Computed values

| crystal | case | theory | remark | interatomic potential at 0.5 Å [eV] | interatomic potential at 0.6 Å [eV] | interatomic potential at 0.7 Å [eV] | interatomic potential at 0.8 Å [eV] | interatomic potential at 0.9 Å [eV] | interatomic potential at 1 Å [eV] |
|---|---|---|---|---|---|---|---|---|---|
| isolated neutral Cl–Kr atom pair | lowest state found, E(AB) − E(A) − E(B) | scalar-relativistic PBE0 | not checked against measurements | 1200.4 | 676.6 | 418.5 | 275.4 | 185.4 | 124.7 |